CaV4O10 (space group Pmm2) was studied in r2SCAN+U, where its density equals 3.45 g/cm³ and its energy above competing phases equals 39 meV/atom. CuNi4O5 (space group C2/m) was studied in r2SCAN+U, where its density equals 6.78 g/cm³ and its energy above competing phases equals 15 meV/atom. trigonal C1 Mg8 N4 Nb1 O7 Ti3 (space group P3m1) was studied in r²SCAN, where its density equals 4.41 g/cm³, its energy above competing phases equals 25 meV/atom, its cohesive energy equals 5.72 eV/atom and its states at Fermi level equals 0.13 per eV per atom. Li4Ca3O5 (space group R-3m) was studied in r²SCAN, where its density equals 2.88 g/cm³, its energy above competing phases equals 15 meV/atom and its cohesive energy equals 4.82 eV/atom. Mg4CdZnSbAs3 (space group P3m1) was studied in r²SCAN, where its density equals 4.71 g/cm³, its energy above competing phases equals 53 meV/atom and its cohesive energy equals 2.57 eV/atom. Within r2SCAN+rVV10, alpha-mercurous molybdate is found to have a density of 8.34 g/cm³, an energy above competing phases of -18 meV/atom and a cohesive energy of 4.10 eV/atom. trigonal F12 In2 O6 Rh1 Ta3 (space group P3̄) was studied in r2SCAN+rVV10, where its density equals 6.17 g/cm³, its energy above competing phases equals 67 meV/atom and its cohesive energy equals 5.50 eV/atom. Within r²SCAN, schafarzikite-type zinc antimonite is found to have a density of 5.68 g/cm³, an energy above competing phases of -9 meV/atom and a cohesive energy of 4.01 eV/atom. TiNbO4 (space group I41md) was studied in r²SCAN, where its density equals 5.07 g/cm³, its energy above competing phases equals 22 meV/atom, its cohesive energy equals 6.79 eV/atom and its states at Fermi level equals 0.38 per eV per atom. Within GGA-PBEsol, cubic N3 Nb3 Zr1 (space group Pm3̄m) is found to have a density of 8.07 g/cm³, an energy above competing phases of 60 meV/atom and a states at Fermi level of 0.41 per eV per atom. Within r²SCAN, Sr2DyTaO6 (space group P21/c) is found to have a density of 7.24 g/cm³ and an energy above competing phases of -43 meV/atom. BaNd2PdO5 (space group P4/mbm) was studied in r²SCAN, where its density equals 7.51 g/cm³ and its energy above competing phases equals -36 meV/atom.